| compound | space group | system | method | remark | result |
|---|---|---|---|---|---|
| ErS | Fm-3m | uniaxial [001] strain of -1.2% | WC | not the ground state | average DOS within approximately ±0.2 eV of the Fermi level 7.463 states/eV per atom; average band velocity magnitude at E_F 0.314 10⁵ m/s; spin polarization near E_F -97.48 %; largest on-site spin moment 2.293 Bohr magnetons |
| La2AlGaO6 | R-3 | at 20 GPa | PBE | doubtful | orientationally averaged effective hole mass (harmonic average) 1.186 m₀ |
| Mo2S3Se | P3m1 | - | HSE06@PBE | - | calculated smallest valence-to-conduction band gap at the same k-point 1.815 eV |
| MoReTe4 | P-3m1 | - | rev-vdW-DF2 | - | net magnetization 0.07 μ_B/atom |
| InGaSbCl | P3m1 | at 2 GPa | rev-vdW-DF2 | - | relative change in volume ΔV/V_0 -16.74 % |
| ZnSnN2 | Pm | - | LDA | - | calculated energy gap 0.00 eV |
| AgTiCo6C2 | P4/mmm | - | r2SCAN | doubtful | E_f 0.05 eV/atom |
| SnCl3 | P-31m | - | rev-vdW-DF2 | - | E_f -0.98 eV/atom |